Computed values

crystal & case & method & remark & result \\
\hline
reaction CH3CH2I* → C2H5* + I* on Ru(0001) precovered with 2.9 TMM per nm² & 1.02 nm² cell, tmm: trimethylenemethane & r2SCAN+rVV10//rev-vdW-DF2 & the same calculation in rev-vdW-DF2 missed its lab check on clean surfaces' barriers & activation energy from the adsorbed reactant 0.70 eV; transition-state energy relative to the separately adsorbed products 2.62 eV; energy of the activated complex relative to the reactant in the gas phase 0.29 eV \\
MoF5* dissociation to MoF4* + F* on F/Mo(110) with an initial coverage of 10.7 F atoms/nm² & supercell area of 1.12 nm² & optB88-vdW//rev-vdW-DF2 & the same calculation in rev-vdW-DF2 missed its lab check on clean surfaces' barriers; the layer rearranges into a higher form than its reference, and a lower one may exist; an adsorbed state may be short-lived; it may split as it lands; the layer has a lower arrangement that the search missed & activation energy from the adsorbed reactant 0.17 eV \\
decomposition of adsorbed Ir(acac)3 to adsorbed Ir(acac)2 and adsorbed acetylacetonate on the iridium (211) surface precovered with 4.4 aluminum atoms per square nanometer & 1.82 nm² cell, acac: acetylacetonate & optB88-vdW//rev-vdW-DF2 & the same calculation in rev-vdW-DF2 missed its lab check on clean surfaces' barriers; DFT didn't follow the whole path & activation energy from the adsorbed reactant 0.88 eV; energy of the activated complex relative to the reactant in the gas phase -2.15 eV \\
breakup of surface-bound RhCl(CO)2 into adsorbed RhCl(CO) and CO fragments on the (211) face of rhodium already carrying 7.5 NH per square nanometer & supercell area of 1.07 nm² & r2SCAN+rVV10//rev-vdW-DF2 & the same calculation in rev-vdW-DF2 missed its lab check on clean surfaces' barriers; the layer rearranges into a higher form than its reference, and a lower one may exist; an adsorbed state may be short-lived; the slab's lower magnetic state isn't used & activation energy from the adsorbed reactant 0.11 eV \\